Computed values

crystal; case; theory; remark; lowest-energy charge state with the Fermi level at the Al₀.₂₅Ga₀.₇₅N valence band edge [e]; lowest-energy charge state with the Fermi level at the Al₀.₂₅Ga₀.₇₅N CBM [e]
two-Si-backed N dangling-bond trap near Si₃N₄ on polar-face Al₀.₂₅Ga₀.₇₅N; 4.6 Å into the amorphous Si3N4 from interface 2, the N face, (000-1), of Al0.25Ga0.75N against Si3N4; r2SCAN; "one site in one model; shallow levels aren't counted"; 0.00; -1